According to PBE, SrU2Se4 (I-42d) has a density ρ of 8.31 g/cm^3, an E_compound − E_competing phases of 73 meV per atom, a cohesive energy E_c of 4.88 eV per atom and a N(E_F) of 0.93 per eV per atom.
At the r2SCAN+rVV10 level, LuTeI (R3m) shows a density ρ of 6.53 g/cm^3, an E_compound − E_competing phases of 50 meV per atom and a cohesive energy E_c of 4.34 eV per atom.
At the PBE level, YCr3(BO3)3 (R32) shows a density ρ of 3.56 g/cm^3, an E_compound − E_competing phases of 125 meV per atom and a cohesive energy E_c of 6.17 eV per atom.
At the r2SCAN level, BaAuRuO5 (Cmcm) shows a density ρ of 7.52 g/cm^3, an E_compound − E_competing phases of -11 meV per atom and a cohesive energy E_c of 4.73 eV per atom.
According to r2SCAN+U, Ba2CrO3 (Immm) has a density ρ of 5.97 g/cm^3 and an E_compound − E_competing phases of 4 meV per atom.
According to r2SCAN, Pt3As2P4 (Pbca) has a density ρ of 9.64 g/cm^3, an E_compound − E_competing phases of 25 meV per atom and a cohesive energy E_c of 4.74 eV per atom.
At the r2SCAN level, BeCN2 (Cmme) shows a density ρ of 1.75 g/cm^3 and a cohesive energy E_c of 5.70 eV per atom.
According to r2SCAN, YMnCo4 (P-6m2) has a density ρ of 7.36 g/cm^3, a cohesive energy E_c of 4.50 eV per atom and a N(E_F) of 0.54 per eV per atom.
According to r2SCAN, UPdAsH (P3m1) has a density ρ of 10.91 g/cm^3, a cohesive energy E_c of 4.43 eV per atom and a N(E_F) of 0.653 per eV per atom.
According to r2SCAN, ThRu2 (Fd-3m) has a density ρ of 12.94 g/cm^3, an E_compound − E_competing phases of 60 meV per atom and a cohesive energy E_c of 6.48 eV per atom.
According to r2SCAN+U, KNiF4 (Cmcm) has a density ρ of 3.42 g/cm^3 and an E_compound − E_competing phases of 58 meV per atom.
At the PBE level, GaCrS3 (C2/m) shows a density ρ of 3.82 g/cm^3, an E_compound − E_competing phases of 56 meV per atom and a cohesive energy E_c of 3.84 eV per atom.
At the r2SCAN level, Sr2OsO5 (C2/m) shows a density ρ of 6.94 g/cm^3, an E_compound − E_competing phases of -8 meV per atom and a cohesive energy E_c of 5.52 eV per atom.
Experimentally, LiGaSe2 (Pna21) has a density of 4.24 g/cm³ (single crystal, calculated from X-ray cell). According to PBE, LGSe (LiGaSe2) (R32) has a density ρ of 3.23 g/cm^3, an E_compound − E_competing phases of 102 meV per atom and a cohesive energy E_c of 3.18 eV per atom.
According to PBE, KInS2 (I-42d) has a density ρ of 2.98 g/cm^3, an E_compound − E_competing phases of 26 meV per atom and a cohesive energy E_c of 3.26 eV per atom.
According to r2SCAN, TiTc2Ge (Fm-3m) has a density ρ of 9.20 g/cm^3, a cohesive energy E_c of 5.68 eV per atom and a N(E_F) of 0.91 per eV per atom.
At the PBEsol level, Dy2SiTe (R-3m) shows a density ρ of 7.66 g/cm^3 and a N(E_F) of 0.19 per eV per atom.
At the r2SCAN level, Zr3InC (Pm-3m) shows a density ρ of 6.98 g/cm^3, an E_compound − E_competing phases of 37 meV per atom, a cohesive energy E_c of 6.06 eV per atom and a N(E_F) of 0.45 per eV per atom.
According to r2SCAN, Mg4Mn2As2Te3 (I-4m2) has a density ρ of 3.98 g/cm^3 and a cohesive energy E_c of 3.16 eV per atom.
According to r2SCAN, LiB2 (P6/mmm) has a density ρ of 1.79 g/cm^3, a cohesive energy E_c of 4.67 eV per atom and a N(E_F) of 0.23 per eV per atom.
Experimentally, WO3 (P21/c) has a density of 7.16 g/cm³ (specific gravity). According to r2SCAN+D4, tungsten(VI) oxide (WO3) (P212121) has a density ρ of 8.21 g/cm^3 and an E_compound − E_competing phases of 64 meV per atom.
At the r2SCAN level, PbCd2O4 (Pbam) shows a density ρ of 8.78 g/cm^3, an E_compound − E_competing phases of -14 meV per atom and a cohesive energy E_c of 3.51 eV per atom.
At the r2SCAN+rVV10 level, TeSe2 (Pbca) (NSP calculation) shows a density ρ of 5.08 g/cm^3 and a cohesive energy E_c of 2.54 eV per atom.
At the r2SCAN level, Mn5Ge3N8 (P-4) shows a density ρ of 5.42 g/cm^3, a cohesive energy E_c of 4.52 eV per atom and a N(E_F) of 0.107 per eV per atom.